Relaxed structures from a DFT study of CF2 adsorbed on GaN(0001), with three F for every four top Ga atoms

They can include metastable forms and reference structures, such as a clean host or a free molecule. Learned potentials proposed many of the starting structures, and made any amorphous part.

A slab (CF11Ga48H9N48), relaxed in r2SCAN+rVV10 with the first 57 atoms held:
117
Lattice="11.0056 0 0 -5.5028 9.5311 0 0 0 28" pbc="T T F"
H 1.827 0.012 5
H -0.903 1.589 5
H 1.827 3.165 5
H 7.33 3.189 5
H 4.599 4.766 5
H 7.33 6.342 5
H 1.827 6.366 5
H -0.903 7.943 5
H 1.827 9.519 5
N 7.339 0.003 6.02
N 4.586 1.589 5.953
N 10.085 1.589 6.02
N 1.836 3.18 6.02
N 7.339 3.174 6.02
N -0.917 4.766 5.953
N 4.582 4.766 6.02
N -3.667 6.357 6.02
N 1.836 6.351 6.02
N -0.921 7.943 6.02
N 4.586 7.943 5.953
N -3.667 9.528 6.02
Ga 3.708 0.068 6.603
Ga 0.917 1.589 6.64
Ga 6.341 1.589 6.603
Ga 3.708 3.109 6.603
Ga -1.795 3.245 6.603
Ga 0.839 4.766 6.603
Ga 6.42 4.766 6.64
Ga -1.795 6.286 6.603
Ga 3.708 6.422 6.603
Ga 0.917 7.943 6.64
Ga 6.341 7.943 6.603
Ga 3.708 9.463 6.603
N 3.668 0 8.559
N 9.171 0 8.559
N 0.917 1.589 8.559
N 6.42 1.589 8.559
N -1.834 3.177 8.559
N 3.668 3.177 8.559
N 0.917 4.766 8.559
N 6.42 4.766 8.559
N -1.834 6.354 8.559
N 3.668 6.354 8.559
N -4.586 7.943 8.559
N 0.917 7.943 8.559
Ga 1.834 0 9.197
Ga 7.337 0 9.197
Ga -0.917 1.589 9.197
Ga 4.586 1.589 9.197
Ga 1.834 3.177 9.197
Ga 7.337 3.177 9.197
Ga -0.917 4.766 9.197
Ga 4.586 4.766 9.197
Ga -3.668 6.354 9.197
Ga 1.834 6.354 9.197
Ga -0.917 7.943 9.197
Ga 4.586 7.943 9.197
N 1.866 0.003 11.119
N 4.605 1.603 11.127
N 1.828 3.168 11.1
N 7.333 3.188 11.144
N -0.932 4.751 11.108
N 4.56 4.769 11.126
N 7.318 6.365 11.106
N -0.897 7.923 11.132
N 10.078 1.568 11.177
N 1.832 6.373 11.152
N 4.589 7.956 11.197
N 1.83 9.529 11.229
Ga 0.942 1.582 11.749
Ga 0.906 4.753 11.723
Ga -1.858 6.336 11.741
Ga 3.718 0.003 11.756
Ga 6.409 1.622 11.847
Ga 3.649 3.167 11.777
Ga 9.165 3.185 11.79
Ga 6.395 4.792 11.757
Ga 3.661 6.345 11.814
Ga -4.545 7.96 11.789
Ga 0.901 7.925 11.873
Ga 3.662 9.526 11.864
N 0.87 4.716 13.605
N -1.906 6.275 13.632
N 1.026 1.58 13.661
N 3.592 3.175 13.687
N 6.349 4.844 13.653
N -4.428 7.992 13.73
N -1.691 9.524 13.661
N 6.371 1.718 13.8
N -1.836 3.193 13.751
N 3.654 6.333 13.783
N 0.831 7.858 13.884
N 3.97 9.518 13.996
Ga 2.025 0.062 14.283
Ga 7.312 3.347 14.34
Ga -0.698 1.807 14.36
Ga 1.809 3.229 14.411
Ga 4.565 4.673 14.385
Ga -0.904 4.821 14.358
Ga 1.779 6.194 14.398
Ga 4.829 7.707 14.381
Ga -1.08 7.814 14.379
Ga 4.487 1.671 14.519
Ga 7.355 6.319 14.487
Ga 6.758 0.043 14.629
C 3.138 9.529 15.1
F 2.786 1.381 15.662
F 0.195 2.968 15.684
F 5.191 3.414 15.726
F 7.973 4.669 15.679
F 2.472 4.833 15.677
F -0.185 5.986 15.701
F 5.7 6.583 15.731
F -2.5 7.811 15.694
F 5.398 0.364 15.886
F 9.073 1.117 15.95
F 3.536 8.418 15.954

A slab (CF11Ga48H9N48), relaxed in r2SCAN+rVV10 with the first 57 atoms held:
117
Lattice="11.0056 0 0 -5.5028 9.5311 0 0 0 28" pbc="T T F"
H 1.827 0.012 5
H -0.903 1.589 5
H 1.827 3.165 5
H 7.33 3.189 5
H 4.599 4.766 5
H 7.33 6.342 5
H 1.827 6.366 5
H -0.903 7.943 5
H 1.827 9.519 5
N 7.339 0.003 6.02
N 4.586 1.589 5.953
N 10.085 1.589 6.02
N 1.836 3.18 6.02
N 7.339 3.174 6.02
N -0.917 4.766 5.953
N 4.582 4.766 6.02
N -3.667 6.357 6.02
N 1.836 6.351 6.02
N -0.921 7.943 6.02
N 4.586 7.943 5.953
N -3.667 9.528 6.02
Ga 3.708 0.068 6.603
Ga 0.917 1.589 6.64
Ga 6.341 1.589 6.603
Ga 3.708 3.109 6.603
Ga -1.795 3.245 6.603
Ga 0.839 4.766 6.603
Ga 6.42 4.766 6.64
Ga -1.795 6.286 6.603
Ga 3.708 6.422 6.603
Ga 0.917 7.943 6.64
Ga 6.341 7.943 6.603
Ga 3.708 9.463 6.603
N 3.668 0 8.559
N 9.171 0 8.559
N 0.917 1.589 8.559
N 6.42 1.589 8.559
N -1.834 3.177 8.559
N 3.668 3.177 8.559
N 0.917 4.766 8.559
N 6.42 4.766 8.559
N -1.834 6.354 8.559
N 3.668 6.354 8.559
N -4.586 7.943 8.559
N 0.917 7.943 8.559
Ga 1.834 0 9.197
Ga 7.337 0 9.197
Ga -0.917 1.589 9.197
Ga 4.586 1.589 9.197
Ga 1.834 3.177 9.197
Ga 7.337 3.177 9.197
Ga -0.917 4.766 9.197
Ga 4.586 4.766 9.197
Ga -3.668 6.354 9.197
Ga 1.834 6.354 9.197
Ga -0.917 7.943 9.197
Ga 4.586 7.943 9.197
N 1.866 0.002 11.119
N 4.604 1.609 11.134
N 1.815 3.162 11.106
N -0.944 4.763 11.127
N 4.574 4.781 11.107
N 1.831 6.348 11.144
N 7.332 6.36 11.099
N -0.894 7.93 11.126
N 7.333 0 11.228
N 10.094 1.576 11.195
N 7.335 3.163 11.152
N 4.574 7.964 11.178
Ga 3.645 3.196 11.741
Ga 6.409 4.779 11.728
Ga -4.561 7.95 11.743
Ga 0.958 1.572 11.796
Ga -1.841 3.188 11.815
Ga 0.892 4.74 11.752
Ga 3.663 6.347 11.791
Ga -1.853 6.364 11.777
Ga -1.785 9.53 11.756
Ga 9.165 0.006 11.863
Ga 6.404 1.607 11.868
Ga 0.908 7.91 11.852
N 3.597 3.258 13.632
N 0.848 4.688 13.649
N 6.373 4.816 13.608
N 3.812 0.007 13.66
N 1.074 1.54 13.736
N -1.909 6.358 13.688
N -4.476 7.952 13.656
N 9.158 3.198 13.783
N 3.668 6.338 13.752
N 0.869 7.814 13.803
N 6.336 1.674 13.881
N 9.474 0.014 13.995
Ga 1.81 6.185 14.339
Ga -3.478 9.467 14.283
Ga 4.424 1.717 14.377
Ga -0.673 1.827 14.386
Ga 7.283 3.337 14.399
Ga 4.6 4.711 14.361
Ga -0.936 4.858 14.384
Ga 7.313 6.304 14.411
Ga 4.806 7.726 14.358
Ga 1.854 3.214 14.487
Ga -1.015 7.863 14.519
Ga 1.257 9.491 14.631
C 8.643 0.004 15.099
F 3.007 1.723 15.694
F 0.196 2.957 15.731
F 5.321 3.546 15.702
F 7.977 4.699 15.677
F 2.47 4.863 15.679
F -0.309 6.116 15.725
F 5.7 6.566 15.684
F -2.718 8.154 15.662
F -0.106 9.172 15.886
F 9.044 1.116 15.954
F 3.576 8.417 15.95

A slab (CF11Ga48H9N48), relaxed in r2SCAN+rVV10 with the first 57 atoms held:
117
Lattice="11.0056 0 0 -5.5028 9.5311 0 0 0 28" pbc="T T F"
H 1.827 0.012 5
H -0.903 1.589 5
H 1.827 3.165 5
H 7.33 3.189 5
H 4.599 4.766 5
H 7.33 6.342 5
H 1.827 6.366 5
H -0.903 7.943 5
H 1.827 9.519 5
N 7.339 0.003 6.02
N 4.586 1.589 5.953
N 10.085 1.589 6.02
N 1.836 3.18 6.02
N 7.339 3.174 6.02
N -0.917 4.766 5.953
N 4.582 4.766 6.02
N -3.667 6.357 6.02
N 1.836 6.351 6.02
N -0.921 7.943 6.02
N 4.586 7.943 5.953
N -3.667 9.528 6.02
Ga 3.708 0.068 6.603
Ga 0.917 1.589 6.64
Ga 6.341 1.589 6.603
Ga 3.708 3.109 6.603
Ga -1.795 3.245 6.603
Ga 0.839 4.766 6.603
Ga 6.42 4.766 6.64
Ga -1.795 6.286 6.603
Ga 3.708 6.422 6.603
Ga 0.917 7.943 6.64
Ga 6.341 7.943 6.603
Ga 3.708 9.463 6.603
N 3.668 0 8.559
N 9.171 0 8.559
N 0.917 1.589 8.559
N 6.42 1.589 8.559
N -1.834 3.177 8.559
N 3.668 3.177 8.559
N 0.917 4.766 8.559
N 6.42 4.766 8.559
N -1.834 6.354 8.559
N 3.668 6.354 8.559
N -4.586 7.943 8.559
N 0.917 7.943 8.559
Ga 1.834 0 9.197
Ga 7.337 0 9.197
Ga -0.917 1.589 9.197
Ga 4.586 1.589 9.197
Ga 1.834 3.177 9.197
Ga 7.337 3.177 9.197
Ga -0.917 4.766 9.197
Ga 4.586 4.766 9.197
Ga -3.668 6.354 9.197
Ga 1.834 6.354 9.197
Ga -0.917 7.943 9.197
Ga 4.586 7.943 9.197
N 1.829 0.005 11.144
N 4.615 1.591 11.109
N 1.819 3.157 11.126
N 7.325 3.186 11.146
N -0.929 4.742 11.14
N 4.568 4.791 11.112
N -3.662 6.376 11.126
N 1.831 6.353 11.149
N -0.896 7.929 11.116
N 7.342 0.008 11.168
N -0.909 1.586 11.179
N 4.584 7.932 11.178
Ga 3.691 0.003 11.703
Ga 3.672 3.177 11.697
Ga 6.398 4.796 11.739
Ga -1.825 6.349 11.742
Ga 6.422 1.602 11.834
Ga 9.145 3.164 11.817
Ga 0.915 4.751 11.768
Ga 3.649 6.346 11.846
Ga -4.579 7.949 11.826
Ga 0.924 7.941 11.815
Ga 3.676 9.525 11.837
Ga 0.931 1.581 11.853
N 3.764 0.012 13.593
N 3.677 3.165 13.576
N 6.34 4.884 13.629
N 0.881 4.708 13.692
N -1.795 6.341 13.689
N 6.416 1.643 13.824
N 9.091 3.166 13.805
N 3.61 6.319 13.839
N 0.904 7.936 13.759
N -4.545 7.96 13.792
N 3.681 9.519 13.805
N 0.969 1.566 13.851
Ga 4.533 1.635 14.317
Ga -0.943 4.734 14.262
Ga -0.964 7.956 14.276
Ga 7.327 0.01 14.396
Ga -0.91 1.585 14.428
Ga 1.927 3.191 14.357
Ga 7.201 3.36 14.421
Ga 4.537 4.678 14.359
Ga -3.611 6.341 14.356
Ga 4.604 7.912 14.413
Ga -3.48 9.511 14.417
Ga 1.76 6.288 14.471
F -2.583 8.15 15.618
F 3.173 1.421 15.665
F 5.489 3.513 15.65
F 2.653 4.26 15.729
F 7.909 4.978 15.669
F -0.802 1.882 16.166
F -0.229 5.133 16.189
F 4.795 7.641 16.151
F 1.667 9.482 16.155
C 0.738 6.276 16.273
F -0.17 7.323 16.352
F 1.269 6.148 17.444
